{"formula": "Ca2Pd2Ag", "sg": "C2/m", "xc": "r2SCAN+D3(BJ)", "mean atomic volume [Å^3/atom]": 21.3}
{"formula": "trigonal Be₄Zn₄S₇Se", "sg": "P3m1", "xc": "PET-OMat-S+D3(BJ) (machine-learned potential)", "incompressibility [GPa]": 84}
{"formula": "tetragonal BeLi₂Cl₄", "sg": "I-42m", "xc": "DFT-PBEsol", "remark": "without LO-TO splitting", "top zone-centre optical mode [1/cm]": 554}
{"formula": "NbRh5", "sg": "Cmmm", "case": "+1.2% biaxial strain in the (001) plane", "xc": "LDA (VWN)", "mean density of states in a window of roughly ±0.2 eV centred on EF [states/eV per atom]": 0.867}
{"formula": "trigonal K₂Ta₂SeS₃", "sg": "P3m1", "xc": "DFT (r2SCAN)", "calculated smallest valence-to-conduction band gap at the same k-point [eV]": 1.199}
{"formula": "rhombohedral SrLaPSe", "sg": "R3m", "case": "biaxially strained by +0.8% in the (0001) plane", "xc": "hybrid DFT (HSE06)", "calculated VBM–CBM gap [eV]": 1.65}
{"formula": "orthorhombic LaZrNi₂", "sg": "Amm2", "xc": "hybrid DFT (HSE06)", "mean atomic volume [Å^3/atom]": 19.3}
{"formula": "orthorhombic CdZn₄Se₃Te₂", "sg": "Imm2", "xc": "DFT-PBEsol", "incompressibility [GPa]": 56}
{"formula": "triclinic HgSc₂SeTe₃", "sg": "P1", "case": "lattice fixed to that of HgAl₂SeTe₃", "xc": "B1WC", "calculated VBM–CBM gap [eV]": 1.78}
{"formula": "monoclinic Rb₂SnCl₂I₄", "sg": "C2/m", "xc": "hybrid DFT (HSE06)", "ΔEf [eV per atom]": -1.22}
{"formula": "tetragonal AgCu₅", "sg": "P4/mmm", "xc": "WC", "incompressibility [GPa]": 171}
{"formula": "monoclinic BeCd₃Te₃S", "sg": "Cm", "xc": "DFT-PBEsol", "electron effective mass [m_0]": 0.11}